MgCd2Bi2 (space group P-3m1) | WC | incompressibility 45 GPa
GaAlB2N4 (space group Amm2) | DFT (PBEsol) | incompressibility 266 GPa
LaGaOS2 (space group Pca21) | SevenNet-l3i5 (machine-learned potential) | incompressibility 59 GPa
MoW2Ta3 (space group Cmmm) | EAM (force field) | incompressibility 231 GPa
NbCo2B4 (space group Immm) | DFT (PBEsol) | incompressibility 309 GPa
In5CuBa (space group P4/mmm) | hybrid DFT (HSE06) | incompressibility 40 GPa
AlZr4Ge (space group I422) | PET-OMAD-S (machine-learned potential) | incompressibility 97 GPa
In3RhPd5Gd3 (space group Imm2) | DFT (PBEsol) | incompressibility 119 GPa
Al3Ir3Zr2HfMg3 (space group Imm2) | PET-OMAD-S (machine-learned potential) | incompressibility 141 GPa
Cu5Ir (space group R32) | DFT (PBEsol) | incompressibility 197 GPa
Hf2SbS (space group R3m) | DFT (PBEsol) | incompressibility 130 GPa
InTlCl2F4 (space group C2/m) | PET-MAD-S 1.6 (machine-learned potential) | incompressibility 33 GPa
Ga3IrY2 (space group Cm) | DFT (PBEsol) | incompressibility 100 GPa
Sr2OTe (space group P4/nmm) | DFT (r2SCAN) | incompressibility 47 GPa
PdPt3Al8 (space group Pm-3m) | DFT (PBEsol) | incompressibility 135 GPa
BiZnCsBr6 (space group P312) | SOGGA | incompressibility 14 GPa
beta-ZrSi | DFT (PBEsol) | incompressibility 152 GPa
SrSi2 (space group P63mc) | PET-MAD-S 1.6 (machine-learned potential) | incompressibility 57 GPa [observed: SrSi2 (SrSi2 type, P4332): bulk modulus 50.3 GPa]
In2Al5P7 (space group I-4m2) | DFT (PBEsol) | incompressibility 81 GPa
SnMg3Te4 (space group P4/mmm) | HSE12s | incompressibility 49 GPa
Ni2ZrAs2 (space group P-3m1) | PET-OMat-S (machine-learned potential) | incompressibility 134 GPa
Al4Ga2P3As3 (space group P3m1) | PET-MAD-S 1.6 (machine-learned potential) | incompressibility 74 GPa
TiNa2F6 (space group P-62m) | DFT (PBEsol) | incompressibility 62 GPa
ordered TaTiGe0.5Si0.5 (space group P4mm) | SOGGA | incompressibility 187 GPa
Ca2LaInN (space group P4/mmm) | PET-MAD-S 1.6 (machine-learned potential) | incompressibility 60 GPa
ordered In0.5Ga0.25Al0.25Sb (space group I-4) | DFT (PBEsol) | incompressibility 48 GPa
InSc2Mg (space group Pmmm) | MACE-MPA-0 (machine-learned potential) | incompressibility 53 GPa
Cu2CdTi6 (space group Fmmm) | MACE-MPA-0 (machine-learned potential) | incompressibility 118 GPa
Nb2WZrN4 (space group P3m1) | DFT (PBEsol) | incompressibility 328 GPa
PbSnZrBa3O9 (space group P3m1) | DFT (PBEsol) | incompressibility 145 GPa
In4Al2As3Bi3 (space group P3m1) | PET-OMat-S (machine-learned potential) | incompressibility 38 GPa
ordered Cs1.5Rb0.5AgBi (space group Pm) | PET-OMat-S+D3(BJ) (machine-learned potential) | incompressibility 13 GPa